Calculated properties

Pd4La2Ge3As (P4mm) by r²SCAN -> lanthanum 5d occupation number per atom 2.1, lanthanum 5d band centre (filled states only, Fermi level at zero) -2.51 eV, lanthanum 4f occupation number per atom 0.2, lanthanum 4f band centre (filled states only, Fermi level at zero) -2.07 eV, palladium 4d occupation number per atom 9.2, palladium 4d band centre (filled states only, Fermi level at zero) -3.34 eV
La2Ir4InGa3 (P-4m2) by r²SCAN -> lanthanum 5d occupation number per atom 1.9, lanthanum 5d band centre (filled states only, Fermi level at zero) -2.94 eV, lanthanum 4f occupation number per atom 0.2, lanthanum 4f band centre (filled states only, Fermi level at zero) -1.98 eV, iridium 5d occupation number per atom 8.1, iridium 5d band centre (filled states only, Fermi level at zero) -2.53 eV
hafnium niobium boride (Hf2NbB6) (P6/mmm) by r²SCAN -> hafnium 5d occupation number per atom 3.0, hafnium 5d band centre (filled states only, Fermi level at zero) -4.70 eV, niobium 4d occupation number per atom 4.0, niobium 4d band centre (filled states only, Fermi level at zero) -4.34 eV, boron 2p occupation number per atom 2.5, boron 2p band centre (filled states only, Fermi level at zero) -5.80 eV
ordered Cd0.5Zn0.5S (P-4m2) by r²SCAN -> cadmium 4d occupation number per atom 10, occupied Cd 4d band center relative to the valence band maximum -7.69 eV, zinc 3d occupation number per atom 10, occupied Zn 3d band center relative to the valence band maximum -6.06 eV, sulfur 3p occupation number per atom 5.2, occupied S 3p band center relative to the valence band maximum -2.30 eV
CsTlMnCl4 (P21/m) by r2SCAN+U+rVV10 -> cesium 5p occupation number per atom 6.0, occupied Cs 5p band center relative to the valence band maximum -6.69 eV, thallium 6s occupation number per atom 1.9, occupied Tl 6s band center relative to the valence band maximum -3.27 eV, thallium 6p occupation number per atom 0.8, manganese 3d occupation number per atom 5.2
Sc-Pd-Pt-Au compound Sc4Pd2PtAu (R-3m) by r²SCAN -> scandium 3d occupation number per atom 1.8, scandium 3d band centre (filled states only, Fermi level at zero) -2.59 eV, palladium 4d occupation number per atom 9.3, palladium 4d band centre (filled states only, Fermi level at zero) -3.54 eV, platinum 5d occupation number per atom 9.0, platinum 5d band centre (filled states only, Fermi level at zero) -3.95 eV
Y2AsSe (P4/mmm) by r²SCAN -> yttrium 4d occupation number per atom 2.1, arsenic 4s occupation number per atom 1.5, arsenic 4s band centre (filled states only, Fermi level at zero) -11.42 eV, arsenic 4p occupation number per atom 4.0, arsenic 4p band centre (filled states only, Fermi level at zero) -3.29 eV, selenium 4p occupation number per atom 4.6
vanadium manganese gallium carbide (V4Mn2Ga3C3) (C2/c) by r²SCAN -> gallium 4p occupation number per atom 2.3, gallium 4p band centre (filled states only, Fermi level at zero) -3.73 eV, carbon 2p occupation number per atom 3.3, carbon 2p band centre (filled states only, Fermi level at zero) -4.77 eV
TaNbSi (Fmmm) by r²SCAN -> tantalum 5d occupation number per atom 4.1, tantalum 5d band centre (filled states only, Fermi level at zero) -2.47 eV, niobium 4d occupation number per atom 4.3, niobium 4d band centre (filled states only, Fermi level at zero) -2.45 eV, silicon 3p occupation number per atom 2.8, silicon 3p band centre (filled states only, Fermi level at zero) -4.25 eV
Sr2NpO6H (P1) by r²SCAN -> hydrogen 1s occupation number per atom 0.3, occupied H 1s band center relative to the valence band maximum -5.70 eV
Au-Sn-Bi compound Au8Sn2Bi (C2/m) by r²SCAN -> bismuth 6s occupation number per atom 2.0, bismuth 6s band centre (filled states only, Fermi level at zero) -11.11 eV, bismuth 6p occupation number per atom 3.2, bismuth 6p band centre (filled states only, Fermi level at zero) -3.39 eV
Rb3La2InO6 (C2/m) by r²SCAN -> rubidium 4p occupation number per atom 5.9, occupied Rb 4p band center relative to the valence band maximum -10.08 eV, lanthanum 5d occupation number per atom 1.2, occupied La 5d band center relative to the valence band maximum -1.58 eV, lanthanum 4f occupation number per atom 0.2, occupied La 4f band center relative to the valence band maximum -0.64 eV
KCdNpBr6 (P-31c) by r2SCAN+U -> potassium 3p occupation number per atom 6.0, occupied K 3p band center relative to the valence band maximum -13.17 eV, cadmium 4d occupation number per atom 10, occupied Cd 4d band center relative to the valence band maximum -8.15 eV, neptunium 6d occupation number per atom 1.7, neptunium 5f occupation number per atom 4.2
Zr3GaAl3 (C2/m) by r²SCAN -> aluminum 3p occupation number per atom 2.3, aluminum 3p band centre (filled states only, Fermi level at zero) -2.50 eV
In-Bi compound InBi (Fm-3m) by r2SCAN+rVV10 -> indium 5s occupation number per atom 1.3, indium 5s band centre (filled states only, Fermi level at zero) -5.00 eV, indium 5p occupation number per atom 1.7, bismuth 6s occupation number per atom 1.7, bismuth 6s band centre (filled states only, Fermi level at zero) -10.74 eV, bismuth 6p occupation number per atom 3.2
Y-Co-In compound YCoIn5 (P4/mmm) by r²SCAN -> yttrium 4d occupation number per atom 2.4, yttrium 4d band centre (filled states only, Fermi level at zero) -2.43 eV, cobalt 3d occupation number per atom 8.0, cobalt 3d band centre (filled states only, Fermi level at zero) -1.35 eV, indium 5s occupation number per atom 1.1, indium 5s band centre (filled states only, Fermi level at zero) -5.88 eV